First-principles data

Crystal; Symmetry; Method; Mean distance between the tin site and the 12 closest atoms [Å]
HfO6RuSn2; C2/m; PBEsol; 2.833